Within ωB97X-D3(BJ), gaseous Sc(NEtMe)2(OH)⁻ (doublet, anion of: bis(ethylmethylamido)(hydroxo)scandium) is found to have a Sc Hirshfeld charge of 0.14 e, a Hirshfeld charge on each ethylmethylamido ligand of -0.39 e, a Hirshfeld charge of the hydroxo ligand of -0.35 e, a Hirshfeld spin population on the Sc atom of 0.86, a Hirshfeld spin population on each ethylmethylamido ligand of 0.06 and an unpaired spin population on the hydroxyl ligand from Hirshfeld analysis of 0.03.
Within ωB97X-D3(BJ), gaseous Sc(vinyl)3⁻ (doublet, rearranged, anion of: trivinylscandium) is found to have a Sc Hirshfeld charge of 0.25 e and a Hirshfeld spin population on the Sc atom of 0.89.